DFT results

Q: What does r²SCAN molecular dynamics give for the recoil ejection of HfCl4 from the surface of amorphous HfO2 after 7.5 per nm² O-to-2 Cl replacements on the bare surface (kick along the outward normal to the group HfCl4 as a whole with ligands that it shared with its neighbours, which has 2 Hf-Cl and 1 Cl-Hf bonds to the surface and whose Hf lies 1.39 Å below the highest atom, 1.19 nm² cell at 0 K, one trajectory after a recoil of 5.693 eV) (remark: a learned potential made the glass)?
A: The Δz(HfCl4, t = 602.02 fs) is 6.50 Å and the Δz(HfCl4, t = 671.02 fs) is 7.02 Å.

Task: estimate the hybrid DFT (HSE06) result for the P(Zn) defect in sphalerite zinc(II) selenide (charge +1) (remark: from a small supercell, whose images affect the defect strongly; rough, as an atom is too loosely held to be harmonic).
Answer: diagonal element of the isotropic on-site force-constant matrix of P 6.7 eV/Å²

Task: estimate the LAK on r²SCAN geometries result for a Ga atom (bonded to 5 O; 3.53 Å from the defect) at interstitial H (charge +1; as a hydroxyl; nearest metals Ga at 2.4 Å, In at 2.6 Å, Ga at 3.1 Å, Ga at 3.2 Å and In at 3.2 Å) in amorphous In-Ga oxide (In:Ga = 1:2) (remark: such values missed their lab check; a learned potential made the glass; includes a lasting rearrangement of the glass).
Answer: ⁷¹Ga quadrupolar coupling constant C_Q -11.0 MHz

Task: estimate the transition-state theory with Eckart tunneling on r²SCAN-D4//ωB97X-D3(BJ) result for the gas-phase reaction Ti(OH)F3 + H2O → Ti(OH)2F2 + HF (remark: the same calculation in ωB97M-V missed its lab check on rates).
Answer: log10 of the bimolecular rate constant in cm³/(molecule·s) at 100 °C (high-pressure limit) -17.8, log10 of the bimolecular rate constant in cm³/(molecule·s) at 200 °C (high-pressure limit) -17.0, log10 of the bimolecular rate constant in cm³/(molecule·s) at 300 °C (high-pressure limit) -16.4 and log10 of the bimolecular rate constant in cm³/(molecule·s) at 400 °C (high-pressure limit) -16.0

Task: estimate the hybrid DFT (HSE06) result for N(C)–Ti(Si) in 4H-carborundum (4H polytype, charge 0, spin 1/2, on the hexagonal site of C and the quasi-cubic site of Si, about Cs symmetry, nucleus: Si with 4 C at 1.85 to 1.91 Å, 3.22 Å from the atom with the most spin, mean of 2 alike).
Answer: Voronoi atomic spin population ρ 0.006 electrons, l = 0 projected spin population in the atom's PAW sphere 0.001 electrons and p-orbital spin population in the atom's PAW sphere 0.001 electrons

Task: estimate the RPBE//r²SCAN+rVV10 result for the reaction Zr(hfac)* + F* + Hhfac(g) → Zr(hfac)2* + HF(g) at a top Zr atom (originally bonded to 6 F; already out on the surface, 6.4 Å from its lattice site) on fluorinated monoclinic ZrO2(-111), with 18.0 F per nm² (in a rebuilt form of the surface, 1.33 nm² cell) (remark: not checked against measurements; crowded by its periodic images; the last uptake includes an O atom's return to its site; the surface has many rebuilt forms, and lower ones may exist; the surface is metastable, as it has a lower form).
Answer: reaction energy of ligand uptake 0.08 eV

Q: What does HISS give for Zr(Ga)–Vac(Ga) in beta-gallia (No. 12) (on the Ga site with 4 O neighbours at a mean 1.84 Å and the Ga site with 6 O neighbours at a mean 2.00 Å, net spin 1 μB at charge -1 and 0 μB at charge -2, in a metastable form at charge -1 and -2) (remark: one charge is never the lowest (negative U))?
A: The ΔQ (-1/-2) is 2.51 amu^½ Å and the maximum displacement of any atom between the q = -1 and q = -2 geometries is 0.18 Å.

Q: What does hybrid DFT (HSE06) give for arsenic on the gallium site near the Al2O3/In0.5Ga0.5As(110) interface (5.0 Å into the In0.5Ga0.5As from interface 2, the lower (110) face of In0.5Ga0.5As against Al2O3, at a site bonded to 4 As) (remark: one site in one model; this method missed its lab check)?
A: The vertical CTL from q = +1 to q = 0 with respect to the In0.5Ga0.5As VBM is 0.57 eV, the energy gained by relaxing the defect in charge state 0 from the geometry of charge state +1 is 0.16 eV, the vertical CTL from q = 0 to q = +1 with respect to the In0.5Ga0.5As VBM is 0.25 eV, the energy gained by relaxing the defect in charge state +1 from the geometry of charge state 0 is 0.16 eV and the ΔQ (+1/0) is 2.9 amu^½ Å.

Task: estimate the hybrid DFT (HSE06) result for an O vacancy defect near the interface of an amorphous SiO2 film with a β-Ga2O3(010) substrate (0.4 Å into the amorphous SiO2 from interface 1, at a site bonded to 2 Ga + 1 Si) (remark: one site in one model; not converged with the cell's size; this method missed its lab check; includes rebonding).
Answer: ΔQ (+2/0) 18.5 amu^½ Å

Task: estimate the LC-ωPBE-D3(BJ)/SMD//B3LYP-D4 result for aqueous-phase oxidation by the HO2⁻ anion of the Ge–H bond in SiGe modeled as a GeH(SiH3)2–H cluster (3 further explicit waters, etchant at 1 mol/L, one-step oxidation) (remark: this method missed its lab check).
Answer: complexation free energy at 25 °C (reactant complex minus separated reactants) 20.0 kJ/mol, Gibbs free energy of activation from the separated reactants, Ge–O and H–O forming, Ge–H and O–O breaking, H transferred, T = 25 °C 153.7 kJ/mol and free energy of the product complex with respect to the isolated reactants at 25 °C -333.4 kJ/mol

Task: estimate the r²SCAN with half a core hole result for an O atom (neighbours Ga at 1.82 Å (which has 4 O), In at 2.07 Å (6 O), In at 2.19 Å (5 O)) in amorphous indium gallium oxide with an atomic In:Ga ratio of 2:1 (defect-free, quenched sample 4, rearranged to a lower form, 1 eV broadening, energy scale calibrated to ZnO's measured peak) (remark: not checked against measurements; a learned potential made the glass).
Answer: O K-edge absorption cross section at the 1st of 4 peaks 1.16 Mb, O K-edge XANES peak height (absolute cross section, 2nd of 4 peaks) 0.89 Mb, absolute height of the 3rd of 4 oxygen K-edge absorption peaks 0.93 Mb and σ_abs at the 4th of 4 O K-edge maxima 0.54 Mb

Task: estimate the r²SCAN+rVV10 result for the band of the antisymmetric N-H stretch of weakly hydrogen-bonded NH2 bonded to Hf and Si (2 modes per cell) at the reacting site after the step N-HfCl3* + N2H4 → N-HfCl2(NHNH2)* + HCl (earlier: HfCl4 binds at N-H and loses Cl as HCl) on (0001)-oriented β-Si3N4 with 6.0 NH2 and 6.0 NH surface species per nm² (1.5 nm² cell) (remark: the product may have lower forms).
Answer: mean bond length ⟨r⟩ of the stretching bonds 1.014 Å, Cartesian IFC between the bonded atoms in the bond direction 40.8 eV/Å² and dHB(H···N) 2.33 Å

Task: estimate the r²SCAN with semicore states result for an O atom (bonded to 4 In at 2.12 to 2.25 Å) in amorphous indium zinc oxide with an atomic In:Zn ratio of 5:1 (defect-free, quenched sample 5) (remark: such values missed their lab check; a learned potential made the glass).
Answer: ¹⁷O C_Q 2.28 MHz

Task: estimate the ωB97M-V/C-PCM//B3LYP-D4 result for aqueous Mo-O scission with OH⁻ as the etching species (MoO2(OH)-OMoO2OH cluster for MoO3) (no further explicit waters, etchant at 1 mol/L, hydrolysis) (remark: this method missed its lab check; the change with temperature is unreliable; the metal has fewer neighbors than in many solids, so may react far more easily than its film; the metal may hold too few waters; with so few waters the barrier may be far off; ωB97M-V's barriers on metals are below measured ones; forms with a further bridge, which can be much lower, were left out).
Answer: log10 k (Eyring, per bond, k in s⁻¹, 80 °C, 1 M etchant) 8.8

Task: estimate the rev-vdW-DF2 result for the band of the skeletal bend at N bonded to two C and two Zr (mixed with the rock of CH3 bonded to N; the higher in wavenumber of 2 such; one mode per cell) at the reacting site after the step SiMe3(NMe2) → SiMe3* + NMe2* on adsorbate-free (-111) face of monoclinic-phase ZrO2 (1.3 nm² cell) (remark: not checked against measurements; the product may have lower forms).
Answer: infrared intensity per cell for polarization perpendicular to the surface 2.6 km/mol

Q: What does PBEsol on HSE06 geometries give for the Ti(i) defect in diamond cubic elemental silicon (No. 227) (charge 0, spin 1, about C3v symmetry, nucleus: Si with 4 Si at 2.33 to 2.44 Å and 1 Ti at 2.43 Å, 2.43 Å from the atom with the most spin) (remark: the ground state is unsure; the isotropic part lacks core polarization)?
A: The ²⁹Si isotropic hyperfine coupling constant is 11.0 MHz and the axial component b of the ²⁹Si hyperfine tensor (A∥ = a + 2b) is -0.27 MHz.

Q: What does rev-vdW-DF2 give for the sublimation Al2(C11H23NO3)2(Me)2(s) → Al2(C11H23NO3)2(Me)2(g) (C11H23NO3 has SMILES COCCN(CC(C)(C)[O-])CC(C)(C)[O-]) (molecular crystal, space group P-1, 1 formula unit per primitive cell) (remark: this method missed its lab check on differences between like compounds; this functional's sublimation energies depend on the pseudopotentials)?
A: The sublimation energy at 0 K without ZPE is 193.3 kJ/mol, the heat of sublimation at 298 K is 186.9 kJ/mol, the cohesive energy of the crystal relative to unrelaxed molecules is 204.4 kJ/mol and the negative of the intramolecular strain energy in the crystal is -11.1 kJ/mol.

Task: estimate the r²SCAN on r²SCAN+rVV10 geometries result for reacted SF6 (split into F3S (on N), F (on N) and 2 × F (on Ga)) on bare GaN(10-10) (coverage 1.01 per nm²) (remark: other products may be lower).
Answer: vacuum level with the adsorbate relative to that of the adsorbate-free surface 1.50 eV

Q: What does r²SCAN+rVV10 on rescaled r²SCAN geometries give for Br trapped at a vacancy of Hf in hafnium mononitride (No. 225) (Br next to 6 N and 4 Hf, including the vacancy's formation, Br taken from Br2 gas, removed Hf referred to the pure element) (remark: not checked against measurements)?
A: The energy of solution ΔE_sol (ZPE not included) is 6.29 eV and the impurity solution energy after r2SCAN zero-point correction is 6.32 eV.

Q: What does optB88-vdW//rev-vdW-DF2 give for the reaction Al(C2H5)3Cl* + NiCl* → Al(C2H5)2Cl* + Ni(C2H5)Cl* on Al-terminated NiAl(100) (remark: this method puts whole depositions too far uphill)?
A: The reaction energy for separately adsorbed reactants and products is -0.66 eV.

Task: estimate the rev-vdW-DF2 result for the transition state for diffusion of F into the Ru/Si-terminated CsCl-type RuSi(110) surface (the most weakly bound atom of an adsorbed layer of 9.6 F atoms/nm² (7 per cell), with the others left on the surface, between its most stable site on the surface and that up to 2.15 Å deep) (remark: the saddle leads to a state with a displaced host atom).
Answer: lower transverse-mode frequency of fluorine in the rigid-lattice approximation 295 cm-1 and F vibrational frequency (higher of two transverse modes, frozen lattice) 557 cm-1

Q: What does hybrid DFT (HSE06) give for a germanium monovacancy near the interface of SiO2 with the (001) face of germanium (7.7 Å into the Ge from interface 1, at a site bonded to 4 Ge) (remark: one site in one model; not converged with the cell's size; this method missed its lab check)?
A: The ε_vert(-2→-3) − EV(Ge) is 0.76 eV, the energy gained by relaxing the defect in charge state -3 from the geometry of charge state -2 is 0.10 eV, the ε_vert(-3→-2) − EV(Ge) is 0.61 eV, the energy gained by relaxing the defect in charge state -2 from the geometry of charge state -3 is 0.05 eV and the ΔQ (-2/-3) is 2.1 amu^½ Å.

Q: What does r²SCAN-D4/SMD//B3LYP-D4 with 12 explicit outer waters give for the ligand exchange reaction [V(H2O)6]³⁺ + H2PO4⁻ → [V(H2PO4)(H2O)5]²⁺ + H2O in water (ligand, in any protonation state: phosphate) (remark: the same calculation in ωB97M-V/SMD missed its lab check; the method's mean absolute error on like measurements is 2.9 log units)?
A: The log₁₀ K_bind (25 °C) is 0.2.

Q: What does DFT (r2SCAN) give for a Ga atom (bonded to 4 O; 2.62 Å from the defect) at interstitial H (charge +1; as a hydroxyl; nearest metals Zn at 2.3 Å, Zn at 2.4 Å, Zn at 2.5 Å, Ga at 2.6 Å and In at 2.9 Å) in amorphous phase of InGaZnO4 (3 K/ps quench) (remark: such values missed their lab check; a learned potential made the glass; includes a lasting rearrangement of the glass; the sign means little, as η is near 1)?
A: The ⁷¹Ga quadrupolar coupling constant C_Q is -19.7 MHz and the EFG asymmetry parameter η is 0.92.